| Compound | Space group | Case | Method | Electronic DOS in a window of about ±0.2 eV centered on the Fermi energy [states/eV per atom] | ΔE with respect to the FM-initialized state [meV per V atom] |
|---|---|---|---|---|---|
| VAlO3 | R3c | no spin | PBE+U | 1.106 | 2140 |